First-principles data

DFT-PBEsol predicts that Na6O8SnW (space group #3) (+1.2% equibiaxial strain in (001)) has an E(ε) − E(0) of 1.946 meV per atom and a mean in-plane stress σ∥ (positive = tensile) of 2.064 GPa.